DFT results

Q: What does r²SCAN give for Au2CdIn (Pm, no. 6)?
A: The magnetic moment is 0.0 μB per atom.